At the r²SCAN+D3(BJ)-ATM level, the (010) surface of In2GaP2As (Cm) (6.1 Å film) shows a surface formation energy of 0.84 J/m2.
According to r²SCAN+rVV10, a (1 1 0)-oriented surface of Ni2AgAl3 (P4/mmm) (10.2 Å thick film) has a surface formation energy of 1.71 J/m2.
At the MACE-MPA-0 (machine-learned potential) level, a (1 0 1)-oriented surface of La5Ag4Cu (P4/mmm) (14.5 Å thick film) shows a surface formation energy of 0.81 J/m2.
According to PBEsol, a (1 0 0)-oriented surface of HfNiSi2 (P4/nmm) (11.0 Å thick film) has a surface formation energy of 2.16 J/m2.
According to r2SCAN, a (10-10)-oriented surface of Sc2Ni3Zn (P6_3/mmc) (8.6 Å thick film) has a surface formation energy of 1.87 J/m2.
At the r2SCAN level, a (1 1 0)-oriented surface of NiCu2Al3 (P4/mmm) (10.4 Å thick film) shows a surface formation energy of 1.27 J/m2.
At the PBEsol level, a (0 1 0)-oriented surface of Au3Sn2Bi (P2_1/m) (4.2 Å thick film) shows a surface formation energy of 0.52 J/m2.
At the PBEsol level, a (11-20)-oriented surface of Ti3AgS6 (R-3) (5.8 Å thick film) shows a surface formation energy of 0.64 J/m2.
According to r²SCAN+SOC, a (1 0 0)-oriented surface of ScAg8 (I4/mmm) (8.6 Å thick film) has a surface formation energy of 1.07 J/m2.
According to r²SCAN+D3(BJ), the (101) surface of Mg5Y (P4/mmm) (13.3 Å film) has a surface formation energy of 1.09 J/m2.
According to PBEsol, a (1 1 0)-oriented surface of Fe5Pt2PdNi2 (P4/mmm) (5.6 Å thick film) has a surface formation energy of 2.44 J/m2.
At the MACE-MPA-0 (machine-learned potential) level, a (0 1 0)-oriented surface of KRuPb2O6 (P2_1/c) (9.4 Å thick film) (remark: doubtful) shows a surface formation energy of 0.28 J/m2.
At the HSE06 level, a (1 0 0)-oriented surface of Sr3SeTe2 (Immm) (9.1 Å thick film) shows a surface formation energy of 0.62 J/m2.
At the PBEsol level, a (1 0 0)-oriented surface of CsCo2P2 (I4/mmm) (3.6 Å thick film) shows a surface formation energy of 1.20 J/m2.
According to HSE06, a (1 0 0)-oriented surface of V2CoNi2Si4 (I4mm) (3.8 Å thick film) (remark: doubtful: it includes the strain energy of another functional's geometry) has a surface formation energy of 1.60 J/m2.
According to SevenNet-0 (machine-learned potential), a (1 0 0)-oriented surface of ordered Mg0.4Zn0.6S (I-4m2) (7.7 Å thick film) has a surface formation energy of 0.53 J/m2.